Calculated properties

optB88-vdW//rev-vdW-DF2 gives Pt(CH2CHCH2)2 adsorbed on Si-terminated PtSi(011) (axes b < a < c) precovered with 3.8 N(CH3)2 per nm² (1.58 nm² cell) (remark: the same calculation in rev-vdW-DF2 missed its lab check on clean surfaces) a surface binding energy of the adsorbate, Eb (negative if bound) of -2.01 eV.
optB88-vdW//rev-vdW-DF2 gives the reaction SiH3Cl* → SiH2Cl* + H* on Ni/Si-terminated NiSi(111) precovered with 1.9 Me-amd per nm² (1.54 nm² cell, Me-amd: N,N'-dimethylacetamidinate) (remark: the same calculation in rev-vdW-DF2 missed its lab check on clean surfaces' barriers; the layer rearranges into a higher form than its reference, and a lower one may exist; the search may have missed a lower arrangement of the layer; the barrier may be too low, as DFT didn't follow the whole path; getting through the layer probably has a higher barrier) an ETS − E(separately adsorbed products) of 1.28 eV and an Ea,app (from the gas-phase reactant) of -0.34 eV.
RPBE//r2SCAN+rVV10 gives the etch step *NiCl + *Cl → NiCl2(g) (the Ni is an adatom, and takes Cl from the terrace) on Ni(111) + 1.2 Cl nm⁻² (terrace) (lateral cell area of 0.83 nm²) (remark: not checked against measurements) a ΔEr for forming the adsorbed products, before they desorb of -0.21 eV.
RPBE on r2SCAN geometries predicts that amorphous Ti42Si8N50 with one Ti atom replaced by Pd (site-averaged) (remark: not checked against measurements; a learned potential made the glass; other atoms move most in some hops; some hops differ from the host atom's; only 2 sites gave a value; sites were chosen for an easy hop of the host's atom) has a difference in vacancy-mediated diffusion activation energy from Ti self-diffusion, taken as barrier difference less vacancy binding energy of 0.03 eV.
ωB97M-V/C-PCM//B3LYP-D4 predicts that the aqueous cleavage of the Ge-Ge bond of Ge(GeH3)(OH)2-GeH3 (a cluster model of germanium) by F⁻ (4 further explicit waters, etchant at 1 mol/L, an alternative to the lowest path found, direct path with no adduct) (remark: this method missed its lab check; ωB97M-V's barriers for Ge and SiGe are far above those from measured etch rates) has a Gibbs energy of activation at 25 °C taken as the largest increase from the reactants or any preceding minimum of 95.1 kJ mol⁻¹.
r2SCAN with half a core hole predicts that an O atom (neighbours Ga at 1.87 Å (which has 4 O), Zn at 1.89 Å (4 O), In at 2.06 Å (5 O); 3.23 Å from the defect) at an O vacancy (charge 0; the missing O was bonded to 1 Ga and 3 Zn; nearest metals Zn at 1.7 Å, Ga at 1.8 Å, Zn at 2.2 Å, Zn at 3.3 Å and Zn at 3.5 Å) in amorphous InGaZnO4 of low density (5.53 g/cm³) (1 eV broadening, energy scale calibrated to ZnO's measured peak) (remark: not checked against measurements; a learned potential made the glass) has an O K-edge σ_abs at peak 1 of 4 of 0.63 Mb, an O K-edge XAS peak cross-section (peak 2 of 4) of 0.85 Mb, an O K-edge XANES peak cross-section (peak 3 of 4) of 1.09 Mb and an O K-edge XAS intensity at the top of peak 4 of 4 (as a cross section) of 0.46 Mb.
r²SCAN gives C on As's site next to interstitial H in zinc-blende AlAs (F-43m) (charge -2, C2v symmetry, local vibrational mode: the 9th highest of 14, mostly of atoms other than the defect's H and C, in a phonon gap) (remark: its lab check passed, but had no case like this) a harmonic wavenumber of 302 cm⁻¹.
harmonic transition-state theory on RPBE//rev-vdW-DF2 gives the reaction Ta(CH3)3Cl2* → Ta(CH3)2Cl2* + CH3* on Al-terminated Al3Ta(110) precovered with 5.0 C2H5 per nm² (simulation cell of 1.4 nm² in the surface plane) (remark: the barrier may be too high, as the path starts above the reactants' lowest state; a lower path may have been missed; may be too fast, as any rise to the separated fragments isn't counted; DFT didn't follow the whole path) a log10 γ (reaction probability per gas-phase collision with the surface, no blocking by the layer, 300 °C) of -27.9.
r²SCAN gives a Zn atom (bonded to 4 O; 3.26 Å from the defect) at an O vacancy holding one H (charge +1; as H on metal; the missing O was bonded to 2 In and 1 Ga; nearest metals Ga at 1.9 Å, In at 1.9 Å, In at 2.5 Å, Ga at 2.9 Å and Zn at 3.0 Å) in amorphous phase of In-Ga-Zn-O with 2:3:1 cation stoichiometry (remark: such values missed their lab check; a learned potential made the glass; the sign means little, as η is near 1) a zinc-67 quadrupolar coupling C_Q of 5.4 MHz and an asymmetry parameter of the nuclear quadrupole interaction of 0.91.
r2SCAN on r2SCAN+rVV10 geometries predicts that a surface In atom (bonded to 5 O, and to Cl of the adsorbate; 1.3 Å below the adsorbate-free surface's top heavy atom) beside reacted HfCl4 (split into Cl3Hf (on In and O) and Cl (on In)) on hydroxylated bixbyite In2O3(111) substrate with 3.4 × 10¹⁴ bridging OH groups/cm² (at a coverage of 0.56/nm²) (remark: other products may be lower) has a ground-state Bader charge of In of 1.87 e and an atoms-in-molecules (AIM) charge on In with the core vacancy present and its charge counted of 2.29 e.
r²SCAN predicts that a vanadium-on-Ga substitution in zinc-blende gallium antimonide (energetically preferred configuration in each charge state) (remark: not checked against measurements) has a lowest principal value of the defect elastic dipole, q = -1, Fermi energy at the valence-band maximum (expansion positive) of 0.0 eV, an intermediate principal component of the defect elastic dipole in charge state -1, Fermi energy at the valence-band maximum, positive for a defect that expands the host of 0.0 eV and a highest principal component of the elastic dipole tensor, P_max (charge state -1, Fermi level at the valence band maximum, positive for expansion of the host) of 3.9 eV.
HSE06 ΔSCF on r2SCAN+rVV10 geometries gives an O atom (in HO2; bonded to H and O, and to Hf of the surface; donating an H bond to O) of reacted H2O2 (split into HO2 (on Hf) and H (on O)) on bare (001) surface of monoclinic HfO2 (at a coverage of 0.95/nm²) (remark: its lab check passed, but had no case like this; the surface is metastable, as it has a lower form; other products may be lower; less sure, as electrons probably drifted into a level that the hole pulls down) an O 1s binding energy (referenced to the vacuum level of the adsorbate-free surface, calibrated to one measured line) of 539.22 eV and an O 1s CLS relative to the substrate component of 3.18 eV.
r²SCAN predicts that anatase TiO2 (I41/amd) with Ta on 1.56% of the Ti sites (4.6×10²⁰ cm⁻³) (periodic array of neutral dopants, at the undoped r2SCAN lattice) (remark: not checked against measurements) has a spin-orbit-induced change in the band-filling energy EF − Ec of the undoped host at equivalent rigid-band electron doping of 0.000 eV.
r2SCAN ΔSCF on HSE06 geometries predicts that a C atom (bonded to 1 C at 1.66 Å and 3 Si at 1.91 to 1.94 Å; bonded to the added C; 6.4 Å into the 4H-SiC from the interface at the Si face (0001) of 4H-SiC) at C on Si's site (charge 0; 5.8 Å into the 4H-SiC from the interface at the Si face (0001) of 4H-SiC) in a stack of SiO2 on the polar faces of 4H-SiC (remark: atoms' shifts narrowly missed their lab check; one small model of the interface) has a ΔEB(C 1s) relative to the mean EB inside the 4H-SiC without the defect of 0.61 eV.
r²SCAN gives the recoil ejection of Al from the surface of (10-10) face of AlN with no adsorbed species (PKA: Al, 3 Al-N bonds to the surface, depth 0.21 Å below the highest atom, polar angle 50° from the outward normal, random unblocked azimuth, 0.93 nm² cell, 0 K) a mean aluminum-nitrogen bond length to the surface before the kick of 1.81 Å, a pre-kick Bader charge of the kicked Al of 2.32 e and a pre-recoil average Bader net charge of the nitrogen atoms bonded to it of -2.37 e.
r²SCAN gives a Ga atom (bonded to 5 O; to 4 O without the defect; 3.74 Å from the defect) at interstitial H (charge -1; as a hydroxyl; nearest metals In at 2.5 Å, In at 2.5 Å, In at 2.6 Å, In at 2.8 Å and Ga at 3.0 Å) in In-Ga-O in the amorphous phase (In:Ga at. ratio 1:1) (remark: such values missed their lab check; a learned potential made the glass; metals trap two of the electrons, and in HSE06 such forms are almost never as stable as charge +1; includes a lasting rearrangement of the glass) a C_Q (e²qQ/h) of ⁷¹Ga of 16.2 MHz and an asymmetry parameter of the nuclear quadrupole interaction of 0.66.
r2SCAN-D4//ωB97X-D3(BJ) predicts that the reactant complex of the gas-phase protolysis Pt(CH3)2(cod) + CH3CH2OH → Pt(CH3CH2O)(CH3)(cod) + CH4 (singlet; cod: 1,5-cyclooctadiene) (remark: not checked against measurements) has a relative enthalpy ΔH at 298 K (isolated reactants taken as zero) of -29.2 kJ mol⁻¹.
rev-vdW-DF2 gives subsurface C interstitial at the Al-terminated θ-CuAl2(001) surface (energetically most favourable site 2.15–5 Å into the slab, at 1.4 C atoms per square nanometre) a maximum atomic displacement d_max in the host of 0.47 Å and an elastic energy of the host crystal of 0.57 eV.
binary-encounter-Bethe (BEB) theory on G0W0 levels//ωB97X-D3(BJ) gives gaseous SeBr2 (name: selenium dibromide) (remark: this method missed its lab check) a maximum total ionisation cross section by electron impact of 13.0 Å².
optB88-vdW//rev-vdW-DF2 gives the elementary step SiClF2* → SiF2* + Cl* at the Si/Ti-terminated (0001) surface of Ti5Si3 (remark: not checked against measurements; the program warned about an electronic state) a reaction energy E_rxn, non-interacting separate adsorbates of -1.28 eV.
RPBE on rescaled rev-vdW-DF2 geometries gives S_Ti in Ti(0001) (site depth 4.5 Å) (remark: the same calculation in rev-vdW-DF2 missed its lab check on pure metals; magnetic, but relaxed without spin) a S-for-Ti substitutional energy with μ(S) = E(H2S, gas) − E(H2, gas) and μ(Ti) = E(solid Ti) per atom of -0.60 eV.
HISS gives interstitial Zn near the interface of a-SiO2 on a-InGaZnO4 (interface model 2) (site in a-SiO2 at 0.7 Å from interface no. 1, coordinated by 4 O in the +2 state and by 4 O in the 0 state) (remark: one site in one model; includes a wider rearrangement of the stack; the same calculation in HSE06 missed its lab check) a Fermi level above the amorphous InGaZnO4 VBM at which charge states +2 and 0 have equal formation energy of 3.32 eV.
HSE06 gives near-interface H interstitial in Si2N2O/Si(001) (2.7 Å into Si from interface 1, 1 N bond(s) at q = +1, 1 Si bond(s) at q = -1) (remark: one site in one model; its depth differs with its charge; this method missed its lab check) a Fermi energy relative to the Si VBM at which charge states +1 and -1 are equally stable of 0.99 eV, an energy from the +1/-1 defect level up to the conduction band minimum of silicon of 0.14 eV, a Fermi level above the amorphous Si2N2O VBM at which charge states +1 and -1 have equal formation energy of 2.48 eV and a trap depth below the conduction band of amorphous Si2N2O, +1/-1 transition of 2.52 eV.
r2SCAN+rVV10 predicts that the reaction Si2H5* + H* → SiH2* + SiH4(g) (elimination from an adsorbed fragment; the group's SiH3 leaves with the other site's H, and its Si atom bonds to that site) at neighbouring atoms of two dimers in one row (Ge-Si2H5 and Ge-H) on otherwise H-covered Ge(001) with a (2×1) reconstruction (2.56 nm² slab cell) (remark: not checked against measurements; a lower path may exist) has a ΔE‡ of 2.51 eV and a barrier for the back reaction of the adsorbed products of 1.62 eV.